According to DFT-r2SCAN, SrLa2Ga4 (Immm) has a N(EF) of 0.51 per eV per atom.
According to r²SCAN shifted to the HSE06 gap, CaMg2OsH8 (P-3m1) has a refractive index in the long-wavelength limit of 2.07, an ε∞ of 4.28, an index of refraction at 589 nm of 2.13, an optical anisotropy Δn in the long-wavelength limit of 0.022, a Δn(589 nm) of 0.025 and an Abbe coefficient of 26.
According to r²SCAN+U, Y2CrO5 (Pnma) has a mean Bader atomic volume of yttrium of 12.5 Å3, a mean Bader atomic volume of chromium of 7.7 Å3 and a mean Bader atomic volume of oxygen of 14.4 Å3.
According to r²SCAN+rVV10, triclinic C16H12BrMnN2O3S (No. 2) has an E_f of -0.18 eV per atom.
According to DFT-r2SCAN, tetragonal ZrIrAl5 (No. 123) has a L* of 75, a color coordinate a* of 2, a b* of 1 and a CIELAB chroma C* of 3.
At the r²SCAN+rVV10 level, NpBr3 (Cmcm) shows a Pugh's ductility index (B/G) of 1.69, a longitudinal speed of sound of 2.64 km s⁻¹, a transverse elastic wave velocity vt of 1.52 km s⁻¹, an average acoustic velocity of 1.69 km s⁻¹, a θD of 162 K and a κ_min of 0.33 W/(m K).
According to DFT-r2SCAN, tetragonal La5Cu4AuAl15 (No. 107) has a computed E_gap with SO coupling of 0.00 eV.
At the DFT-r2SCAN level, tetragonal PdPt (No. 141) shows an average Pd Bader charge of 0.12 e and an average Pt Bader charge of -0.12 e.
According to DFT-r2SCAN, V4MoMn5 (P4/mmm) has a reflectivity at 450 nm of 48 %, a reflectivity at 550 nm of 47 %, a reflectivity at 633 nm of 49 % and a reflectivity at 650 nm of 49 %.
At the r²SCAN+rVV10 level, monoclinic Ca3DyAs3 (No. 9) (remark: 4f levels left out) shows a convex hull distance ΔE_hull of 0.0 meV/atom and a crystallographic density Dx of 4.90 g/cm^3.
At the DFT-r2SCAN level, BaMg6 (Pnma) shows a shortest Mg–Mg bond length of 2.96 angstrom and a distance between the nearest barium and magnesium atoms of 3.53 angstrom.
At the DFT-r2SCAN level, monoclinic Mg5Pd2Ga5 (No. 12) shows a ratio of absorption cross-section to particle volume for a small sphere suspended in water at wavelengths of 400 to 700 nm of 12 μm²/μm³ and a ratio of absorption cross-section to particle volume for a small sphere suspended in water at wavelengths of 700 to 1350 nm of 3.5 μm²/μm³.